Calculated properties

Calculations on V2Fe4Ni5Pt in I4mm with r²SCAN (remark: doubtful: it includes the strain energy of another functional's geometry) yield an alloy formation enthalpy from the P4/mmm parent compounds VFe2Pt3 and VFe2Ni3 of -8.820 meV per atom.